{"compound": "orthorhombic lithium orthothiostannate", "method": "r2SCAN", "11 component of the elastic stiffness tensor in Voigt notation [GPa]": 58.2, "12 component of the elastic stiffness tensor in Voigt notation [GPa]": 22.7, "13 component of the elastic stiffness tensor in Voigt notation [GPa]": 21.5, "22 component of the elastic stiffness tensor in Voigt notation [GPa]": 58.0, "23 component of the elastic stiffness tensor in Voigt notation [GPa]": 17.8, "33 component of the elastic stiffness tensor in Voigt notation [GPa]": 59.3}
{"compound": "Ti6WIr5", "space_group": "No. 65", "method": "r2SCAN", "44 component of the elastic stiffness tensor in Voigt notation [GPa]": 97.9, "55 component of the elastic stiffness tensor in Voigt notation [GPa]": 98.0, "66 component of the elastic stiffness tensor in Voigt notation [GPa]": 106}